DFT results

At the r²SCAN+rVV10 level, Ba4HfAs4 (P42/nmc) (at 600 K) shows a lattice thermal conductivity (a) of 0.70 W/(m K), a lattice thermal conductivity (b) of 0.70 W/(m K) and a lattice thermal conductivity (c) of 0.70 W/(m K).
At the DFT-r2SCAN level, YPdAs (Pnma) (at 300 K) (remark: metallic, and in good metals electrons carry most of the heat; the lattice part leaves out scattering by electrons, so may be too high) shows a lattice thermal conductivity of 2.0 W/(m K), an isotopically pure lattice thermal conductivity of 2.0 W/(m K), a lattice thermal conductivity in 100 nm grains of 1.5 W/(m K), a lattice thermal diffusivity of 0.98 mm²/s, an isochoric heat capacity of 2.07 MJ/(m³ K) and a heat capacity weighted anharmonic linewidth percent of frequency of 2.3.